Computed values

Compound  Space group  Theory  Largest long-lived d-shell local moment in the paramagnetic state [Bohr magnetons]  Instantaneous d-shell moment (maximum over sites) [Bohr magnetons]
MgVO3  Cmcm  PBEsol+DMFT  1.009  1.585